Relaxed structures from a DFT study of Si on As's site at the perfect screw dislocation in GaAs (F-43m)

They can include metastable forms and reference structures, such as a clean host or a free molecule. Learned potentials proposed many of the starting structures, and made any amorphous part.

The defect in the dipole's cell (As287Ga288Si, charge +1), relaxed in r2SCAN:
576
Lattice="21.2493 -19.6576 2.0034 20.655 19.6576 -2.0062 0 0 16.0337" pbc="T T T"
Ga 30.108 10.235 -0.981
As 27.777 9.466 -0.766
Ga 13.84 6.887 -0.67
As 13.845 9.34 -0.738
As 25.459 6.191 -0.561
Ga 16.156 10.178 -0.591
Ga 23.119 10.27 -0.568
As 16.156 12.634 -0.555
Ga 25.429 13.563 -0.599
As 18.507 6.128 -0.5
Ga 20.814 6.972 -0.484
As 20.807 9.426 -0.527
As 23.113 12.724 -0.507
Ga 18.464 13.478 -0.469
Ga 18.534 3.676 -0.353
As 18.444 15.931 -0.322
Ga 20.743 16.787 -0.294
Ga 16.429 0.383 -0.039
Ga 23.193 0.444 -0.033
Ga 40.751 0.406 0.022
As 20.671 19.236 -0.029
Ga 5.793 0.483 0.112
Ga 30.009 0.524 0.302
As 25.692 -3.665 0.407
Ga 14.124 -2.954 0.385
As 5.691 2.922 0.387
Ga 35.986 3.612 0.421
Ga 28.003 -2.824 0.495
As 33.678 2.729 0.585
Ga 8.006 3.694 0.624
As 11.856 -3.882 0.693
As 8.011 6.159 0.74
Ga 11.813 -6.297 0.77
As 30.409 -6.957 0.856
Ga 31.289 6.964 0.888
As 10.338 9.395 0.994
As 31.293 9.418 0.973
As 9.462 -6.969 1.114
Ga 10.331 6.935 1.071
Ga 32.726 -6.182 1.213
As 28.945 6.249 1.196
Ga 12.67 10.161 1.223
As 32.728 -3.707 1.307
As 12.727 2.784 1.336
Ga 28.952 3.824 1.255
Ga 26.61 10.293 1.278
As 15.017 6.092 1.382
Ga 24.291 7.012 1.448
As 17.323 9.381 1.432
As 24.293 9.464 1.419
As 26.616 12.75 1.356
Ga 14.986 13.443 1.438
Ga 7.043 -2.766 1.526
Ga 15.029 3.635 1.527
As 21.984 6.164 1.528
Ga 17.329 6.926 1.481
Ga 19.634 10.222 1.479
As 19.625 12.676 1.53
Ga 21.934 13.52 1.524
As 4.741 -3.636 1.582
Ga 35.053 -2.938 1.588
As 26.663 2.91 1.579
As 10.715 -0.568 1.662
As 19.704 2.855 1.689
Ga 22 3.711 1.671
As 21.901 15.971 1.683
As 34.942 -0.487 1.89
Ga 12.948 0.37 1.923
Ga 26.614 0.446 1.929
As 17.497 -0.451 2.036
As 24.347 -0.394 2.004
Ga 2.292 0.441 2.005
Ga 19.783 0.409 1.99
Ga 37.257 0.377 1.997
As 6.962 -0.332 2.096
As 20.018 -16.802 2.286
Ga 22.319 -15.95 2.306
As 22.194 -3.691 2.3
Ga 17.569 -2.902 2.284
Ga 24.492 -2.837 2.342
As 22.289 -13.496 2.445
As 19.922 -6.987 2.447
As 15.27 -3.75 2.408
As 37.186 2.818 2.37
Ga 4.539 3.731 2.409
Ga 17.632 -12.74 2.487
Ga 24.6 -12.662 2.521
As 17.622 -10.282 2.542
Ga 19.936 -9.443 2.494
Ga 15.281 -6.202 2.541
Ga 22.231 -6.146 2.455
As 15.315 -13.582 2.583
As 24.595 -10.204 2.553
As 26.911 -6.909 2.617
As 29.268 -3.632 2.628
Ga 10.615 -2.913 2.613
Ga 26.908 -9.366 2.688
As 9.178 3.012 2.727
Ga 32.488 3.655 2.704
Ga 12.969 -9.471 2.754
As 12.971 -7.024 2.772
Ga 29.241 -6.107 2.798
As 32.485 6.116 2.816
Ga 30.035 0.618 2.875
Ga 30.114 10.259 3.027
Ga 9.08 0.607 3.071
As 11.524 6.107 3.144
As 33.927 -7.048 3.215
Ga 8.291 -6.096 3.183
As 30.137 3.024 3.217
Ga 11.525 3.64 3.236
Ga 27.767 7.042 3.236
Ga 31.581 -2.956 3.342
Ga 13.841 6.916 3.346
As 13.832 9.377 3.281
As 27.781 9.487 3.252
As 8.317 -3.627 3.36
As 25.463 6.202 3.442
Ga 16.152 10.191 3.42
Ga 23.118 10.262 3.44
Ga 25.428 13.551 3.406
As 18.501 6.118 3.509
Ga 20.809 6.966 3.523
As 20.806 9.419 3.481
As 16.145 12.647 3.458
As 23.113 12.715 3.5
Ga 18.456 13.486 3.543
As 36.229 -3.759 3.578
Ga 3.547 -2.832 3.648
As 16.215 2.812 3.592
Ga 25.473 3.749 3.552
Ga 38.529 -2.906 3.701
As 23.178 2.897 3.691
Ga 18.522 3.663 3.655
As 18.427 15.941 3.694
Ga 20.729 16.793 3.721
As 38.468 -0.453 3.95
As 27.935 -0.325 3.918
As 3.392 -0.394 3.992
As 20.963 -0.419 4.013
Ga 16.262 0.375 3.978
Ga 33.964 0.373 4.016
Ga 40.761 0.405 4.003
Ga 23.236 0.45 3.978
As 20.642 19.242 3.997
As 13.937 -0.481 4.076
Ga 5.659 0.44 4.077
As 31.732 -0.583 4.196
As 23.486 -16.769 4.287
Ga 18.841 -15.993 4.321
As 18.74 -3.723 4.302
Ga 21.038 -2.869 4.276
Ga 18.765 -6.177 4.446
As 25.694 -3.64 4.404
Ga 14.08 -2.924 4.394
As 5.713 2.908 4.397
Ga 36.018 3.646 4.436
As 18.808 -13.537 4.469
As 25.764 -13.473 4.532
Ga 21.121 -12.694 4.457
As 21.108 -10.237 4.501
Ga 23.423 -9.399 4.54
As 16.456 -7.017 4.53
As 23.412 -6.94 4.483
Ga 27.994 -2.77 4.463
Ga 14.156 -12.752 4.629
Ga 16.463 -9.47 4.562
Ga 25.727 -6.103 4.575
As 33.712 2.789 4.587
Ga 28.078 -12.657 4.706
As 14.151 -10.303 4.706
As 28.077 -10.204 4.715
As 11.747 -3.659 4.68
Ga 8 3.832 4.685
Ga 11.762 -6.142 4.771
As 7.99 6.254 4.764
Ga 30.403 -9.429 4.946
As 30.412 -6.973 4.864
Ga 31.295 6.962 4.879
As 10.339 9.413 5.004
As 31.294 9.416 4.974
As 9.453 -6.939 5.131
Ga 10.335 6.954 5.078
Ga 32.765 -6.31 5.209
Ga 28.916 3.805 5.235
As 28.954 6.238 5.203
As 32.804 -3.89 5.286
Ga 12.663 10.187 5.264
Ga 26.603 10.292 5.293
As 12.721 2.735 5.375
As 15.012 6.074 5.387
As 17.323 9.378 5.436
As 24.29 9.459 5.429
As 26.602 12.742 5.373
Ga 7.064 -2.809 5.501
Ga 15.026 3.61 5.544
As 21.982 6.164 5.535
Ga 17.325 6.92 5.49
Ga 24.288 7.007 5.453
Ga 19.636 10.221 5.485
As 19.63 12.677 5.534
Ga 14.978 13.449 5.46
Ga 21.942 13.523 5.529
As 4.75 -3.654 5.584
Ga 35.078 -2.966 5.596
As 26.638 2.948 5.577
Ga 9.044 0.555 5.676
As 19.704 2.855 5.691
Ga 22 3.713 5.668
As 21.914 15.978 5.683
As 35.149 -0.507 5.924
Ga 26.712 0.507 5.861
As 17.503 -0.457 5.981
As 6.836 -0.389 6.027
As 24.433 -0.381 6.006
Ga 19.783 0.407 5.96
Ga 37.398 0.379 6.02
Ga 12.851 0.33 6.139
Ga 2.283 0.44 6.051
As 20.014 -16.805 6.292
Ga 22.317 -15.958 6.31
As 22.215 -3.677 6.316
Ga 17.564 -2.905 6.277
As 15.266 -3.756 6.388
Ga 24.521 -2.829 6.357
As 37.205 2.814 6.378
Ga 4.535 3.729 6.391
As 22.29 -13.503 6.452
Ga 17.643 -12.725 6.498
Ga 24.601 -12.664 6.531
Ga 19.943 -9.433 6.506
As 19.932 -6.976 6.461
Ga 15.282 -6.209 6.535
Ga 22.243 -6.136 6.466
As 15.328 -13.558 6.599
As 17.63 -10.27 6.555
As 24.59 -10.209 6.561
As 26.898 -6.932 6.619
As 29.213 -3.665 6.603
Ga 12.968 -9.471 6.725
Ga 26.908 -9.392 6.691
As 12.964 -7.02 6.718
As 31.713 -0.619 6.731
As 9.172 2.868 6.658
Ga 32.52 3.668 6.696
Ga 29.219 -6.129 6.797
Ga 10.612 -3.014 6.827
As 32.471 6.123 6.823
Ga 30.109 10.237 7.038
As 10.698 -0.59 7.088
As 11.508 6.102 7.146
Ga 8.27 -6.105 7.206
Ga 31.541 -3.046 7.166
As 30.128 3.036 7.215
Ga 11.48 3.64 7.211
Ga 27.767 7.029 7.246
As 33.907 -7.015 7.286
Ga 13.838 6.89 7.347
As 13.843 9.345 7.278
As 27.777 9.471 7.26
As 8.275 -3.65 7.402
Ga 29.804 0.681 7.358
Ga 16.155 10.183 7.426
Ga 23.121 10.267 7.45
Ga 25.431 13.56 7.422
As 18.509 6.128 7.518
As 25.458 6.201 7.452
Ga 20.816 6.972 7.532
As 20.809 9.426 7.491
As 16.153 12.638 7.462
As 23.115 12.722 7.511
Ga 18.462 13.479 7.547
As 36.207 -3.755 7.618
Ga 3.564 -2.824 7.65
As 16.24 2.818 7.607
Ga 25.449 3.755 7.573
Ga 38.51 -2.906 7.725
As 23.163 2.893 7.695
Ga 18.535 3.677 7.662
As 18.439 15.933 7.694
Ga 20.74 16.787 7.722
Ga 33.845 0.359 7.852
As 38.452 -0.459 8.025
As 3.491 -0.381 8.004
As 20.942 -0.415 8.006
As 27.8 -0.406 8.025
Ga 16.428 0.383 7.978
Ga 23.234 0.446 7.966
Ga 40.736 0.404 8.043
As 20.667 19.235 7.985
As 14.189 -0.503 8.062
Ga 5.794 0.483 8.13
As 23.478 -16.767 8.3
Ga 18.85 -15.985 8.333
As 18.727 -3.716 8.306
Ga 21.028 -2.865 8.279
As 25.709 -3.65 8.423
Ga 14.124 -2.953 8.402
As 5.691 2.922 8.404
Ga 35.997 3.615 8.435
As 18.814 -13.533 8.478
As 25.767 -13.473 8.544
Ga 21.125 -12.693 8.464
As 21.112 -10.238 8.509
As 16.444 -7.01 8.539
As 23.415 -6.943 8.494
Ga 18.756 -6.172 8.453
Ga 28.044 -2.866 8.542
Ga 14.148 -12.734 8.64
Ga 16.454 -9.465 8.572
Ga 23.425 -9.401 8.551
Ga 25.731 -6.114 8.587
As 33.669 2.752 8.586
Ga 8.006 3.695 8.641
Ga 28.074 -12.633 8.75
As 14.131 -10.275 8.714
As 28.077 -10.183 8.741
As 11.856 -3.881 8.711
Ga 11.814 -6.296 8.788
As 8.011 6.161 8.756
As 30.401 -6.945 8.872
Ga 31.297 6.948 8.907
Ga 30.41 -9.412 8.959
As 10.336 9.401 9.009
As 31.292 9.405 8.989
As 9.462 -6.968 9.133
Ga 10.331 6.939 9.087
Ga 32.702 -6.12 9.228
As 28.951 6.223 9.214
Ga 12.665 10.18 9.23
As 32.66 -3.626 9.343
Ga 28.881 3.793 9.282
Ga 26.613 10.285 9.306
As 12.728 2.784 9.353
As 15.017 6.092 9.397
As 17.323 9.382 9.447
As 24.294 9.461 9.439
As 26.617 12.744 9.379
Ga 14.978 13.46 9.449
Ga 7.044 -2.767 9.545
Ga 15.029 3.635 9.543
As 21.985 6.163 9.545
Ga 17.329 6.927 9.497
Ga 24.291 7.009 9.469
Ga 19.634 10.222 9.495
As 19.625 12.676 9.545
Ga 21.934 13.519 9.54
As 4.743 -3.639 9.601
Ga 35.01 -2.913 9.604
As 26.609 2.943 9.594
As 10.715 -0.568 9.68
As 19.706 2.854 9.703
Ga 22.002 3.71 9.686
As 21.901 15.97 9.697
As 34.873 -0.47 9.939
Ga 12.948 0.37 9.94
As 17.503 -0.452 10.047
As 24.378 -0.393 10.015
Ga 2.289 0.44 10.02
Ga 19.792 0.407 9.996
Ga 37.207 0.375 10.023
Ga 26.629 0.518 9.957
As 6.963 -0.332 10.113
As 20.011 -16.805 10.307
Ga 22.315 -15.952 10.324
As 22.203 -3.687 10.317
Ga 17.571 -2.903 10.298
As 15.271 -3.752 10.424
Ga 24.506 -2.842 10.364
As 37.168 2.817 10.397
Ga 4.538 3.73 10.426
As 22.286 -13.499 10.462
Ga 17.633 -12.74 10.505
Ga 24.598 -12.664 10.538
Ga 19.937 -9.442 10.512
As 19.925 -6.985 10.464
Ga 22.235 -6.143 10.472
As 15.313 -13.58 10.597
As 17.622 -10.282 10.558
As 24.593 -10.206 10.571
As 26.906 -6.911 10.639
Ga 15.281 -6.205 10.557
Ga 10.614 -2.914 10.631
Ga 26.905 -9.368 10.706
As 29.262 -3.635 10.67
As 9.178 3.013 10.743
Ga 12.969 -9.478 10.771
As 12.97 -7.029 10.788
Ga 29.235 -6.108 10.822
Ga 32.502 3.619 10.753
As 32.475 6.086 10.838
Ga 30.114 10.245 11.048
Ga 9.08 0.608 11.088
As 33.917 -7.023 11.218
Ga 8.291 -6.099 11.203
As 30.122 2.979 11.206
As 11.524 6.108 11.159
Ga 11.526 3.641 11.252
Ga 27.779 7.002 11.275
As 13.832 9.381 11.286
As 27.786 9.457 11.275
As 8.317 -3.63 11.379
Ga 31.533 -2.803 11.417
Ga 13.841 6.92 11.357
Ga 16.15 10.195 11.432
Ga 25.426 13.552 11.423
As 18.5 6.116 11.525
As 25.46 6.199 11.468
Ga 20.809 6.964 11.541
As 20.805 9.418 11.498
Ga 23.116 10.26 11.459
As 16.143 12.651 11.465
As 23.112 12.714 11.516
As 36.213 -3.743 11.586
As 16.217 2.811 11.607
Ga 25.455 3.754 11.615
Ga 18.454 13.489 11.555
Ga 38.517 -2.901 11.713
Ga 3.547 -2.832 11.664
As 23.167 2.891 11.712
Ga 18.524 3.661 11.672
As 18.427 15.943 11.701
Ga 20.729 16.794 11.733
Ga 29.892 0.706 11.925
As 3.392 -0.394 12.006
As 20.96 -0.424 12.02
As 27.759 -0.375 12.013
As 38.457 -0.449 11.96
Ga 16.264 0.373 11.991
Ga 23.234 0.443 11.991
Ga 40.751 0.405 12.014
As 20.644 19.243 12.005
As 13.938 -0.483 12.09
Ga 5.659 0.44 12.093
Ga 33.84 0.359 12.099
As 23.484 -16.77 12.304
Ga 18.828 -15.997 12.34
As 18.737 -3.727 12.317
Ga 21.035 -2.873 12.291
As 25.679 -3.653 12.438
Ga 14.079 -2.927 12.409
As 5.713 2.907 12.413
As 18.802 -13.541 12.488
As 25.764 -13.474 12.549
Ga 21.116 -12.698 12.475
As 21.104 -10.242 12.518
As 16.452 -7.023 12.546
As 23.405 -6.947 12.503
Ga 18.761 -6.181 12.462
Ga 27.992 -2.838 12.537
Si 31.716 -0.607 12.537
Ga 35.995 3.644 12.466
Ga 16.458 -9.477 12.58
Ga 23.419 -9.405 12.558
Ga 25.719 -6.115 12.599
Ga 14.149 -12.767 12.652
Ga 28.077 -12.657 12.723
As 14.144 -10.315 12.724
As 28.078 -10.204 12.732
As 11.746 -3.664 12.696
As 33.698 2.787 12.658
Ga 8 3.832 12.702
Ga 11.761 -6.148 12.788
As 7.99 6.253 12.78
As 30.416 -6.97 12.883
Ga 31.293 6.934 12.913
Ga 30.404 -9.426 12.963
As 10.341 9.41 13.02
As 31.289 9.395 12.993
As 9.453 -6.95 13.148
Ga 10.335 6.952 13.094
Ga 32.77 -6.294 13.223
As 28.964 6.165 13.24
As 32.81 -3.88 13.293
Ga 12.669 10.177 13.275
Ga 26.603 10.287 13.306
As 12.721 2.735 13.39
Ga 28.933 3.711 13.361
As 15.011 6.075 13.4
As 17.321 9.379 13.449
As 24.289 9.457 13.447
As 26.602 12.739 13.386
Ga 7.063 -2.81 13.518
Ga 17.324 6.92 13.504
Ga 24.287 7.005 13.482
Ga 19.634 10.222 13.501
As 19.628 12.679 13.548
Ga 14.985 13.446 13.473
Ga 21.94 13.524 13.544
As 4.748 -3.654 13.601
Ga 35.075 -2.947 13.616
As 26.622 2.921 13.62
Ga 15.027 3.61 13.558
As 21.981 6.161 13.553
Ga 9.044 0.554 13.692
As 19.703 2.853 13.71
Ga 21.999 3.709 13.697
As 21.912 15.979 13.697
As 35.16 -0.495 13.943
As 17.5 -0.46 13.994
As 6.836 -0.39 14.043
As 24.364 -0.395 14.045
Ga 19.78 0.404 13.972
Ga 37.395 0.381 14.036
Ga 26.627 0.485 13.988
Ga 2.283 0.441 14.063
Ga 12.853 0.329 14.154
As 20.008 -16.806 14.308
Ga 22.312 -15.959 14.326
As 22.196 -3.689 14.336
Ga 17.56 -2.908 14.293
As 15.262 -3.761 14.404
Ga 24.495 -2.839 14.386
As 37.202 2.815 14.399
Ga 4.534 3.729 14.407
As 22.288 -13.504 14.468
Ga 17.636 -12.728 14.517
Ga 24.6 -12.666 14.547
Ga 19.938 -9.438 14.524
As 19.923 -6.983 14.479
Ga 22.233 -6.144 14.485
As 15.323 -13.56 14.623
As 17.625 -10.274 14.573
As 24.589 -10.212 14.578
As 26.899 -6.937 14.64
Ga 15.278 -6.214 14.552
As 29.24 -3.672 14.65
Ga 12.963 -9.483 14.745
Ga 26.907 -9.395 14.708
As 12.96 -7.029 14.735
As 9.173 2.867 14.675
Ga 29.222 -6.132 14.817
Ga 10.612 -3.015 14.843
Ga 32.444 3.64 14.778
As 32.464 6.103 14.859
As 31.693 -0.639 14.987
As 10.7 -0.591 15.102
Ga 8.269 -6.108 15.221
Ga 31.596 -3.057 15.214
Ga 11.48 3.638 15.227
As 11.509 6.1 15.163
As 33.92 -7.03 15.289
As 30.131 2.842 15.314
Ga 27.766 7.021 15.259
As 8.274 -3.652 15.417
As 36.226 -3.759 15.622
As 16.239 2.818 15.624
Ga 25.465 3.741 15.632
Ga 38.523 -2.906 15.738
Ga 3.562 -2.822 15.665
As 23.165 2.892 15.721
Ga 33.835 0.311 15.88
As 38.475 -0.458 16.029
As 3.489 -0.379 16.019
As 20.911 -0.42 16.031
As 27.783 -0.398 16.016
As 14.19 -0.504 16.078
As 23.478 -16.766 16.314
As 18.717 -3.721 16.324
Ga 21.016 -2.87 16.299
Ga 18.845 -15.985 16.351
As 18.813 -13.534 16.495
Ga 21.123 -12.695 16.481
As 21.109 -10.241 16.526
As 23.408 -6.951 16.511
Ga 18.75 -6.176 16.471
As 25.766 -13.473 16.56
Ga 16.449 -9.47 16.59
Ga 23.421 -9.406 16.567
As 16.439 -7.014 16.557
Ga 25.722 -6.121 16.602
Ga 14.136 -12.743 16.665
As 14.126 -10.282 16.734
Ga 28.074 -12.636 16.767
As 28.078 -10.187 16.758
Ga 30.411 -9.421 16.976
